Simulation summary

Formula  Space group  Method  K0 [GPa]
Sn2OIF  P21/c  r2SCAN  8
Mg2Re4Si5  Ibam  r2SCAN  216